Computed values

Calculations on Li14Mg4Cd2ZnSi7Te28 (Cm) with hybrid DFT (HSE06) yield a calculated least direct gap of 2.10 eV. Calculations on As₂Ca₂Hg (Cmc2₁) with DFT (r2SCAN) yield a shear modulus of 28 GPa and a Young's modulus of 69 GPa. With DFT (r2SCAN), we obtain for ordered PbSe₀.₂S₀.₈ (I4/m) a bulk modulus of 56 GPa. With Boltzmann equation in r2SCAN, we obtain for AlLuO₆Te (P312) (temperature: 300) a mean lattice thermal conductivity in r2SCAN at 300 K of 13.1 W/(m K), a lattice thermal conductivity in its worst direction at 300 K by the Boltzmann equation in r2SCAN of 11.48 W/(m K), a ratio of the best direction's lattice thermal conductivity to the worst's at 300 K by the Boltzmann equation in r2SCAN of 1.21, a mean width of the phonons, as a share of their frequency, at 300 K by the Boltzmann equation in r2SCAN of 0.81 % and a share of the lattice thermal conductivity that is tunnelling between modes at 300 K by the Boltzmann equation in r2SCAN of 1.10 %. Calculations on O₆UW (R3̄) with r2SCANh, of the electrons alone, at long wavelengths yield a refractive index of 2.437 and a birefringence of 0.052. With DFT (r2SCAN), we obtain for NbO₆Ta₂Y (Ama2) a formation energy of -3.0 eV per atom. With r2SCAN+rVV10, we obtain for trechmannite (AgAsS₂) a calculated least direct gap of 1.67 eV. As measured, AgAsS2 (phase not stated) has a smallest direct gap of 2.14 eV (293 K, photoconductivity spectral maximum). Calculations on the (100) surface of HgGaAlGeAs4 (P222) with DFT (r2SCAN) yield a surface energy of 0.7 J/m². With DFT (r2SCAN), we obtain for a (211)-oriented surface of CaSe₄Sm₂ (I4̄2d) a surface energy of 0.6 J/m². Calculations on InPSe2S2 (P-4) with r2SCAN, static, by perturbation theory yield a largest static d for like polarisations of 53.16 pm/V and a powder-averaged static d of 38.91 pm/V. Calculations on AlO₅ScTi (Pnma) (temperature: 300) with Boltzmann equation in PET-MAD, on a structure that the potential relaxed and DFT didn't yield a mean lattice thermal conductivity at 300 K by the Boltzmann equation in a learned potential of 8.17 W/(m K), a lattice thermal conductivity in its best direction at 300 K by the Boltzmann equation in a learned potential of 9.60 W/(m K), a lattice thermal conductivity in its worst direction at 300 K by the Boltzmann equation in a learned potential of 7.38 W/(m K), a ratio of the best direction's lattice thermal conductivity to the worst's at 300 K by the Boltzmann equation in a learned potential of 1.30, a mean lattice thermal conductivity with one isotope of each element at 300 K by the Boltzmann equation in a learned potential of 8.18 W/(m K) and a mean width of the phonons, as a share of their frequency, at 300 K by the Boltzmann equation in a learned potential of 2.40 %. Calculations on TiFeRhAl (P4/nmm) with DFT (r2SCAN) yield a volume of 13 Å³ per atom. Calculations on AgInO₈Se₂ (C2/m) with derived from AMSET without the carriers' screening of phonons (r2SCAN's bands fitted to HSE06's, with spin-orbit coupling), and from the phonons' Boltzmann equation (r2SCAN) yield a peak figure of merit with holes at 900 K for the lattice scaled from 300 K of 0.030. With phonons alone in r2SCAN, at 300 K, we obtain for Ga₄NiZn (P4/mmm) (spin-orbit: if heavy) a phonon-limited resistivity at 300 K in r2SCAN, with any correction for spin-orbit coupling of 15.16 μΩ cm and a mean free path of electrons at 300 K in r2SCAN, with any correction for spin-orbit coupling of 8.1 nm. Calculations on Ba₂CsPd₂Si₁₅ (I4̄) with r2SCAN, with independent particles yield a film's extinction coefficient k at 365 nm of 2.73 and a film's refractive index n at 365 nm of 3.69. With DFT (r2SCAN), we obtain for AsLiTe₂ (R3̄) a shear modulus of 8 GPa and a Young's modulus of 20 GPa.